DFT results

- HfO4Si [I41/amd], P(Si)–F(O), charge -1, spin 1/2, about C1 symmetry, nucleus: O with 1 P at 1.70 Å and 2 Hf at 2.11 to 2.16 Å, 1.7 Å from the atom with the most spin: r2SCAN on HSE06 geometries (remark: this charge is never the stable one; in a test radical the isotropic part was over 25% off the all-electron value) isotropic ¹⁷O hyperfine coupling a -79.5 MHz, axial ¹⁷O hyperfine coupling b (A∥ = a + 2b) -18.6 MHz
- monoclinic O2Zr, Nb(Zr) defect, charge -1, spin 1, about C1 symmetry, nucleus: O with 3 Zr at 2.14 to 2.22 Å and 1 Nb at 2.27 Å, 2.27 Å from the atom with the most spin: DD-PBE0 on HSE06 geometries isotropic ¹⁷O hyperfine coupling a 1.56 MHz, axial ¹⁷O hyperfine coupling b (A∥ = a + 2b) 1.01 MHz, quadrupole coupling eQVzz/h of ¹⁷O -1.17 MHz, net spin on the atom (in its Voronoi cell) 0.045 electrons
- α-Al2O3 [R-3c], F(O)–Ca(Al), charge +2, spin 1, about C1 symmetry, nucleus: O with 4 Al at 1.88 to 2.13 Å and 1 O at 2.14 Å, 7.11 Å from the atom with the most spin: PBEsol on HSE06 geometries isotropic ¹⁷O hyperfine coupling a -16.7 MHz, axial ¹⁷O hyperfine coupling b (A∥ = a + 2b) -30.7 MHz, quadrupole coupling eQVzz/h of ¹⁷O -6.01 MHz, net spin on the atom (in its Voronoi cell) 0.382 electrons
- magnesium oxide (MgO) [Fm-3m], Va(Mg)–Na(Mg), charge 0, spin 3/2, about Cs symmetry, nucleus: O with 5 Mg at 2.04 to 2.08 Å, 3.05 Å from the atom with the most spin, mean of 2 alike: PBEsol on HSE06 geometries isotropic ¹⁷O hyperfine coupling a -2.54 MHz, axial ¹⁷O hyperfine coupling b (A∥ = a + 2b) -5.07 MHz, quadrupole coupling eQVzz/h of ¹⁷O -1.08 MHz, net spin on the atom (in its Voronoi cell) 0.162 electrons
- cubic O3Y2, N(O)–N(O), charge -1, spin 1/2, about C2 symmetry, nucleus: O with 4 Y at 2.25 to 2.32 Å, 2.99 Å from the atom with the most spin, mean of 2 alike: r2SCAN on HSE06 geometries (remark: this charge is never the stable one; in a test radical the isotropic part was over 25% off the all-electron value) isotropic ¹⁷O hyperfine coupling a -1.72 MHz, axial ¹⁷O hyperfine coupling b (A∥ = a + 2b) -1.36 MHz
- alpha-quartz SiO2 [P3221], S on O's site next to a vacancy of O, charge +1, spin 1/2, about C1 symmetry, nucleus: O with 2 Si at 1.61 Å, 1.61 Å from the atom with the most spin: PBEsol on HSE06 geometries (remark: this charge is never the stable one) isotropic ¹⁷O hyperfine coupling a -49.8 MHz, axial ¹⁷O hyperfine coupling b (A∥ = a + 2b) -7.95 MHz, quadrupole coupling eQVzz/h of ¹⁷O -5.02 MHz, net spin on the atom (in its Voronoi cell) 0.054 electrons
- HfZrO4 [Pc], C on O's site next to Mg on Hf's site, polar orthorhombic phase, Hf and Zr in alternate (001) planes, charge +1, spin 1/2, on the O site with 2 Hf and 1 Zr at a mean 2.11 Å, about C1 symmetry, nucleus: O with 1 Mg at 2.03 Å, 2 Zr at 2.15 to 2.17 Å and 1 Hf at 2.22 Å, 3.22 Å from the atom with the most spin: hybrid DFT (HSE06) (remark: this charge is never the stable one) isotropic ¹⁷O hyperfine coupling a -8.32 MHz, axial ¹⁷O hyperfine coupling b (A∥ = a + 2b) -2.08 MHz, quadrupole coupling eQVzz/h of ¹⁷O 1.36 MHz, field-gradient asymmetry η 0.32, net spin on the atom (in its Voronoi cell) 0.019 electrons, net s spin on the atom (in its PAW sphere) 0.001 electrons
- zircon (O4SiZr), H(i)–Y(Zr), charge -1, spin 1/2, about C1 symmetry, nucleus: O with 1 H at 0.98 Å, 1 Si at 1.68 Å, 1 Zr at 2.33 Å and 1 Y at 2.50 Å, 2.33 Å from the atom with the most spin: DD-PBE0 on HSE06 geometries (remark: this charge is never the stable one) isotropic ¹⁷O hyperfine coupling a 5.68 MHz, axial ¹⁷O hyperfine coupling b (A∥ = a + 2b) -0.88 MHz, quadrupole coupling eQVzz/h of ¹⁷O -6.29 MHz, net spin on the atom (in its Voronoi cell) 0.026 electrons